First-principles data

Task: estimate the PBEsol on HSE06 geometries result for antisite boron on the nitrogen sublattice in hexagonal boron nitride (q=+1, S=1/2, approx. C1, expt. lattice) (remark: the state is in doubt).
Answer: total spin population on the B atoms 0.75 electrons and total spin population on the N atoms 0.25 electrons

Task: estimate the HISS result for H_i close to the Ge(001)–GeO<sub>2</sub> boundary (d = 0.3 Å from interface 2 into the a-GeO<sub>2</sub>, q = +1: bonded to 1 O, q = -1: bonded to 1 Ge, Fermi level at the valence-band maximum of Ge, relative to H<sub>2</sub> molecules) (remark: one site in one model; not checked against measurements).
Answer: formation energy of the defect with charge q = +1 -0.39 eV

Q: What does HSE06 on r2SCAN geometries give for an In atom (bonded to 6 O; 3.45 Å from the defect) at an O vacancy with one H 2.6 Å away (charge -1; as H on metal; the missing O was bonded to 3 In; the metals nearest to the vacant site are In at 1.5 Å, In at 2.0 Å, In at 2.3 Å, Ga at 3.1 Å and Zn at 3.2 Å) in amorphous oxide with a metal composition of In:Ga:Zn = 2:3:1 (remark: such values missed their lab check, which had only other elements; a learned potential made the glass; metals trap two of the electrons, and in HSE06 such forms are almost never as stable as charge +1)?
A: The nuclear quadrupole interaction constant C_Q(¹¹⁵In) is 267 MHz.

Task: estimate the RPBE-D3//r2SCAN+rVV10 result for CoCp(CO)2 adsorbed on Ge(100)-(2×1), with one OH and one H on each dimer, and every OH on the same side of the row (molecular adsorption, coverage 0.78 nm⁻²) (remark: not checked against measurements; at best metastable, as a reacted form is lower in r2SCAN+rVV10).
Answer: E<sub>ads</sub> (negative for stable adsorption) -0.59 eV

Q: What does LC-ωPBE-D3(BJ)/SMD//B3LYP-D4 give for the aqueous cleavage of the Si-Ge bond of SiH3-GeH3 (a cluster model of SiGe) by HF with H3O⁺ (3 further explicit waters, etchant at 1 mol/L, its parts already together, direct path with no adduct) (remark: this method missed its lab check; the change with temperature is unreliable; ωB97M-V's barriers for Ge and SiGe are far above those from measured etch rates)?
A: The log10 of the reaction rate per bond in 1/s from the Eyring equation at 80 °C with the preassociated etchant complex at 1 M is -8.2.

Task: estimate the RPBE//rev-vdW-DF2 result for the surface reaction CHCHCCCHCHCC* + O* ⟶ CCHCCCHCHCC* + OH* on the Rh(100) slab.
Answer: E<sub>TS</sub> − E<sub>IS</sub>, with the reactants adsorbed separately as the initial state 1.22 eV

Task: estimate the PBEsol result for O transport along the coincidence interface of Cu(111) with Ru(0001) (13:12 interface supercell, azimuthal rotation 16.1°, misfit strain of -2.7% and -2.7% taken up by Ru) (remark: the same calculation in r2SCAN missed its lab check; an idealized interface).
Answer: energy of interstitial O above the most favourable O configuration there 0.00 eV

Q: What does B3LYP-D4/C-PCM with no outer waters give for [TaOF<sub>2</sub>(OH)<sub>2</sub>(H<sub>2</sub>O)]⁻(aq) (distorted octahedral structure, 2S + 1 = 1)?
A: The largest harmonic vibrational wave number ν̃ is 3829 cm⁻¹.

Task: estimate the PBEsol result for the band of the Mo-O stretch of O bonded to C and three Mo (mixed with the skeletal bend at Mo bonded to 10 Mo and O; the lower in wavenumber of 2 such; one mode per cell) at the reacting site before the step OMe* → O* + CH3* (earlier: OMe is adsorbed alone) on clean Mo(110) (slab model with a cell area of 1.1 nm²).
Answer: d<sub>avg</sub> of the bonds involved in the stretching mode 2.202 Å

Task: estimate the ωB97M-V/SMD//B3LYP-D4 result for transition state no. 3 for aqueous Si-N bond cleavage of the SiCN cluster model Si(CH<sub>3</sub>)<sub>2</sub>(NH<sub>2</sub>)-NHSiH<sub>3</sub> by HF<sub>2</sub>⁻ together with a NH<sub>4</sub>⁺ ion (3 further explicit waters, etchant at 1 mol/L, its parts already together, associative path; at this point: Si-N breaks).
Answer: Wiberg bond order (WBO) of the silicon–nitrogen bond to the leaving group 0.16, IAO charge on the central Si atom 1.69 e and IAO charge on the leaving N -1.00 e

Q: What does HSE06-D3(BJ)//r2SCAN+rVV10 with a ωB97M-V cluster correction give for the reaction Si-H* + MnCp2 → Si-Mn(C5H5)* + CpH (ligand exchange on a hydrogen-ended surface) on Si(100)-2×1 with both atoms of every dimer capped by a single H (1.18 nm² simulation cell) (remark: not checked against measurements; a higher saddle may lie on the way; a spin crossing wasn't calculated; its electronic state is in doubt; the path was followed in a higher electronic state; the saddle covers only a later part of the step)?
A: The E<sub>a</sub> from the adsorbed state is 1.85 eV and the overall activation energy, largest rise from any state to a later one, with desorption included is 1.85 eV.

Q: What does rev-vdW-DF2 give for HCHO adspecies on the Al termination of NiAl(100) (remark: this method missed its lab check)?
A: The adsorption energy (negative values indicate binding) is -2.72 eV and the energy of formation from CH<sub>4</sub>(g), H<sub>2</sub>O(g) and H<sub>2</sub>(g) is -0.39 eV.